Computed values

ordered AlP0.75Sb0.25 (Amm2, No. 38) / GFN1-xTB (tight binding) / frequency of the lowest Γ-point optical mode (negative values denote imaginary frequencies): 28.00 cm^-1
Ga2AlAs3 (Cm) / MACE-MPA-0 (machine-learned potential) / frequency of the lowest Γ-point optical mode (negative values denote imaginary frequencies): 65.31 cm^-1
wurtzite GaP (P63mc) / PET-OMat-S (machine-learned potential) / frequency of the lowest Γ-point optical mode (negative values denote imaginary frequencies): 69.94 cm^-1
wurtzite AlAs (P6_3mc, No. 186) / PBE / frequency of the lowest Γ-point optical mode (negative values denote imaginary frequencies): 70.73 cm^-1 / one-third of the trace of the high-frequency dielectric tensor: 9.489; vs lab value: AlAs (phase not stated): electronic permittivity 8.16 (printed as refractive index squared)
ordered RbSr0.5Ba0.5Br3 (P2_1/c, No. 14) / SevenNet-0 (machine-learned potential) / frequency of the lowest Γ-point optical mode (negative values denote imaginary frequencies): 15.58 cm^-1
B5P2As2Sb (Imm2, No. 44) / SevenNet-l3i5+D3(BJ) (machine-learned potential) / frequency of the lowest Γ-point optical mode (negative values denote imaginary frequencies): 93.88 cm^-1
Ca2AuAs (Fm-3m) / r²SCAN / frequency of the lowest Γ-point optical mode (negative values denote imaginary frequencies): 68.53 cm^-1
tetragonal perovskite KNbO3, uniaxially strained by -2.25% along [110] / r²SCAN / frequency of the lowest Γ-point optical mode (negative values denote imaginary frequencies): -27.34 cm^-1 / one-third of the trace of the high-frequency dielectric tensor: 4.963 / long-wavelength index of refraction (isotropic average): 2.228; vs lab value: unstrained KNbO3 (Amm2): electronic permittivity 4.69, refractive index 2.21 (single crystal)
wurtzite AlSb / RPBE+D3 / frequency of the lowest Γ-point optical mode (negative values denote imaginary frequencies): 46.64 cm^-1
In3PAs2 (P3m1, No. 156), uniaxial strain ∥ [0001]: +2%, transverse dimensions constant / PBE / frequency of the lowest Γ-point optical mode (negative values denote imaginary frequencies): 38.34 cm^-1
YIrC2 (Amm2, No. 38) / PET-OMat-S (machine-learned potential) / frequency of the lowest Γ-point optical mode (negative values denote imaginary frequencies): 137.6 cm^-1
ordered Si0.5Ge0.5 (P3m1, No. 156), uniaxially strained by -2% along [0001] / Tersoff (force field) / frequency of the lowest Γ-point optical mode (negative values denote imaginary frequencies): 100.9 cm^-1
InGaAs2 (P3m1), -0.75% biaxial strain in the (11-20) plane / PET-OMat-S+D3(BJ) (machine-learned potential) / frequency of the lowest Γ-point optical mode (negative values denote imaginary frequencies): 36.85 cm^-1
CuZn2O3 (P6_3mc, No. 186) / SevenNet-0 (machine-learned potential) / frequency of the lowest Γ-point optical mode (negative values denote imaginary frequencies): 39.57 cm^-1
ordered GaP0.25As0.75 (Amm2, No. 38), (001) biaxial strain, ε = +1.5% / GFN1-xTB (tight binding) / frequency of the lowest Γ-point optical mode (negative values denote imaginary frequencies): 52.09 cm^-1
WRe (Cmmm), +2% biaxial strain in the (100) plane / SevenNet-l3i5 (machine-learned potential) / frequency of the lowest Γ-point optical mode (negative values denote imaginary frequencies): 47.87 cm^-1
SnS (P6_3mc, No. 186), using the PbS cell parameters / rev-vdW-DF2 / frequency of the lowest Γ-point optical mode (negative values denote imaginary frequencies): 32.74 cm^-1
HfSnO4 (Cmmm), on the lattice of HfGeO4 / LDA / frequency of the lowest Γ-point optical mode (negative values denote imaginary frequencies): -145.1 cm^-1 / one-third of the trace of the high-frequency dielectric tensor: 4.262 / long-wavelength index of refraction (isotropic average): 2.064
KTlIn2C2 (P-6m2, No. 187) / PBE / frequency of the lowest Γ-point optical mode (negative values denote imaginary frequencies): 31.29 cm^-1
GaSb, uniaxial strain ∥ [001]: -2.4%, transverse dimensions constant / PET-OMAD-S+D3(BJ) (machine-learned potential) / frequency of the lowest Γ-point optical mode (negative values denote imaginary frequencies): 230.9 cm^-1
L12-ordered Pt3Ni / PBE (remark: not the ground state) / frequency of the lowest Γ-point optical mode (negative values denote imaginary frequencies): 115.2 cm^-1
YAl3O6 (R3, No. 146), uniaxially strained by -1.2% along [0001] / LDA / frequency of the lowest Γ-point optical mode (negative values denote imaginary frequencies): 164.1 cm^-1
AlN, +2.4% (11-20) biaxial strain, out-of-plane dimension fixed / PET-OMat-S (machine-learned potential) / frequency of the lowest Γ-point optical mode (negative values denote imaginary frequencies): 235.2 cm^-1
tetragonal WSi2 (I4/mmm), -3.6% biaxial strain in the (001) plane, other dimensions held / PBEsol (remark: doubtful: differences from other cells or methods may come from unequal k-meshes, smearings or other settings) / frequency of the lowest Γ-point optical mode (negative values denote imaginary frequencies): 308.3 cm^-1
Sr2BiNbO6 (Pmm2, No. 25) / MACE-MPA-0 (machine-learned potential) / frequency of the lowest Γ-point optical mode (negative values denote imaginary frequencies): -69.55 cm^-1
ordered Mg0.25Hg0.25Zn0.5Te (P-4m2, No. 115), uniaxially strained by -2.25% along [100] / r²SCAN / frequency of the lowest Γ-point optical mode (negative values denote imaginary frequencies): 25.39 cm^-1
Cu2Al3 (P-3m1, No. 164) / PBE / frequency of the lowest Γ-point optical mode (negative values denote imaginary frequencies): 116.9 cm^-1
ordered W0.5Mo0.5Se2, two-dimensional crystal, biaxially strained in plane by -1% / PBE / frequency of the lowest Γ-point optical mode (negative values denote imaginary frequencies): 102.6 cm^-1
AlBNAs (R3m, No. 160), (10-10) biaxial strain, ε = -1.5% / PBEsol / frequency of the lowest Γ-point optical mode (negative values denote imaginary frequencies): 144.5 cm^-1
ordered Na0.5Li0.5AsF6 (R-3m, No. 166) / PET-MAD-S 1.6 (machine-learned potential) / frequency of the lowest Γ-point optical mode (negative values denote imaginary frequencies): -53.75 cm^-1
wurtzite InP (P63mc) / r²SCAN+D4 / frequency of the lowest Γ-point optical mode (negative values denote imaginary frequencies): 55.16 cm^-1
Ti3In (P6_3/mmc, No. 194), using the Ti3Al cell parameters / PBEsol (remark: doubtful: differences from other cells or methods may come from unequal k-meshes, smearings or other settings) / frequency of the lowest Γ-point optical mode (negative values denote imaginary frequencies): 88.04 cm^-1